1. PdPtSi [P4/nmm, No. 129], no spin: r²SCAN calculated density 12.12 g/cm3, cohesive energy 5.48 eV/atom, DOS at EF 0.146 per eV per atom
2. Ba₂CoTi₂O₇ [P4̄2₁m, No. 113]: r2SCAN+U calculated density 4.39 g/cm3, energy above the convex hull of competing phases 61 meV/atom
3. ordered K₀.₅Na₀.₅CrS₂ [Imma, No. 74]: GGA-PBE calculated density 3.19 g/cm3, energy above the convex hull of competing phases 74 meV/atom, cohesive energy 3.69 eV/atom
4. Li₂NiMnO₄ [P2, No. 3]: r2SCAN+U calculated density 4.69 g/cm3, energy above the convex hull of competing phases 26 meV/atom
5. CH2I2 [Fmm2]: r2SCAN+D4 calculated density 3.95 g/cm3, energy above the convex hull of competing phases 201 meV/atom
6. defect chalcopyrite cadmium gallium sulfide [I4̄, No. 82]: r2SCAN+rVV10 calculated density 4.03 g/cm3, energy above the convex hull of competing phases -30 meV/atom, cohesive energy 3.66 eV/atom; vs experimental value: density = 4.03 g/cm³ (defect chalcopyrite)
7. Zr₂SiP₆ [P6̄2m, No. 189], no spin: r²SCAN calculated density 4.29 g/cm3, cohesive energy 4.56 eV/atom, DOS at EF 0.234 per eV per atom
8. KCu₄Sb₂Se₂ [P4/mmm, No. 123]: r2SCAN+rVV10 calculated density 6.21 g/cm3, energy above the convex hull of competing phases 229 meV/atom, cohesive energy 3.29 eV/atom, DOS at EF 0.32 per eV per atom